DFT results

Crystal & Space group & Case & Theory & Remark & Mean electron mass [m_e] & measured \\
\hline
Al₂C₆Cl₁₀N₂S₄ & P1̄ & pressure: 4.5 GPa & r2SCAN+D3(BJ) & - & 1.74 & - \\
rhombohedral perovskite AlLaO₃ & - & +4.5% shear deformation between [0001] and [112̄0] & DFT-LDA & - & 0.61 & - \\
C₂₀H₁₃Br₂N & P1̄ & - & HSE06+D3 & doubtful & 4.40 & - \\
Sr3Al3Ge2TaO14 & P321 & - & WC & - & 0.46 & - \\
RbLiPbF6 & P312 & - & BLYP & - & 1.36 & - \\
γ-GaSe & R3m & - & optB88-vdW & - & 0.12 & GaSe (phase not stated): electron mass = 0.3 m_e (along c, direct-gap conduction band minimum) \\
gamma-O₃W & - & +3% shear deformation between [010] and [001] & r2SCAN+SOC & - & 0.45 & unstrained O3W (P21/c): electron mass = 0.9 m_e (298 K, approximate value) \\
S₅TeZn₆ & P31m & - & HSE06 hybrid DFT & - & 0.20 & - \\
Au₃Bi₂KRb₂ & R3̄m & +4.5% shear deformation between [0001] and [112̄0] & HSE06 hybrid DFT & - & 0.38 & - \\
wurtzite AlN & P6₃mc & +3.38% shear deformation between [112̄0] and [11̄00] & GGA-PBEsol & - & 0.29 & - \\
F₃NS & Pnma & pressure: 2 GPa & v2-sregTM & - & 0.73 & - \\
ordered In₀.₇₅Al₀.₂₅P₀.₇₅As₀.₂₅ & P3m1 & (0001) biaxial strain, ε = -0.75% & GGA-PBEsol & - & 0.07 & - \\